## hexagonal Ni3CuSn2 (P6/mmm, #191)
DFT-PBEsol results
lowest optical phonon at the zone centre (negative if imaginary): 62.58 cm⁻¹
resistivity from phonons at 300 K (in the basal plane): 14.80 μΩ cm
resistivity from phonons at 300 K (along c): 3.808 μΩ cm
electron-phonon coupling constant λ: 0.131
electrons' mean free path at 300 K: 21.64 nm

## beta-Al2TiO5 (Cmcm), -1% uniaxial strain along [001]
DFT (r2SCAN) results
lowest optical phonon at the zone centre (negative if imaginary): 175.8 cm⁻¹
mean electronic relative permittivity: 3.849
long-wavelength refractive index (mean over directions): 1.962
experiment: unstrained Al2TiO5 (orthorhombic, Cmcm): refractive index = 1.98 (at 589 nm, least principal value)

## Nb3IrRu2 (P4/mmm)
DFT-PBEsol results
lowest optical phonon at the zone centre (negative if imaginary): 62.15 cm⁻¹

## orthorhombic CaNiSe2 (Cmcm, #63)
hybrid DFT (HSE06) results
lowest optical phonon at the zone centre (negative if imaginary): -120.0 cm⁻¹